Calculated properties

Task: estimate the HSE06 hybrid DFT result for S on C's site next to interstitial C in 4H-SiC (space group P63mc) (4H polytype, charge +1, spin 1/2, on the hexagonal site of C, about C1 symmetry, nucleus: Si with 4 C at 1.86 to 1.89 Å, 2.25 Å from the atom with the most spin) (remark: the isotropic part lacks core polarization).
Answer: eigenvalue of A(²⁹Si) closest to zero -22.9 MHz, median-magnitude eigenvalue of A(²⁹Si) -25.6 MHz and silicon-29 hyperfine interaction along the principal axis of strongest coupling -30.6 MHz

Task: estimate the harmonic transition-state theory on optB88-vdW//rev-vdW-DF2 result for the reaction Mo(CO)6* → Mo(CO)5* + CO* on Si-terminated tetragonal MoSi2(112) precovered with 4.8 I per nm² (lateral cell area: 1.65 nm²) (remark: the same calculation in rev-vdW-DF2 missed its lab check on clean surfaces' barriers; may be too fast, as any rise to the separated fragments isn't counted).
Answer: log10(k_1/s⁻¹), forward step, T = 200 °C -1.8, log10(k_1/s⁻¹), forward step, T = 300 °C 0.6, log10(k_1/s⁻¹), forward step, T = 400 °C 2.4 and log10 of the reactive sticking probability at 300 °C, assuming no blocking by the layer -12.0